self-trapped holes (a peroxide at charge +2) in amorphous InGaZnO4 of low density (5.53 g/cm³), residing within a few Å of oxygen at the upper edge of the valence band, initially bound to gallium at 1.95 Å and to zinc at 1.97, 2.04 and 2.08 Å by HISS (remark: a learned potential made the glass; not checked against measurements, and a related check on crystals missed; a single hole may be bound too weakly; one site in one model; includes a lasting rearrangement of the glass; a lower form of another sort isn't counted) => transition level ε(2+/+) measured down from the CBM 0.78 eV, transition level ε(+/0) measured down from the CBM 2.73 eV, transition level ε(2+/+) measured from the VBM 2.49 eV, transition level ε(+/0) measured from the VBM 0.54 eV
aqueous Ge–N bond cleavage by H2O2 (O–O bond intact) in the GeF3-NHGe(OH)3 cluster model of an oxidized germanium nitride surface, 3 additional explicit water molecules, 1 M etchant, associative mechanism by r2SCAN-D4/SMD//B3LYP-D4 (remark: this method missed its lab check) => Gibbs energy of the fourth transition state relative to the separated reactants, Ge-O forms and H transfer, 25 °C -23.6 kJ/mol, ΔG for forming the fourth intermediate, an adduct, from the isolated reactants at 25 °C -67.0 kJ/mol, relative Gibbs energy of intermediate 5 (adduct, 25 °C, separated reactants = 0) -60.7 kJ/mol, ΔG of the product complex vs. separated reactants (25 °C) -55.4 kJ/mol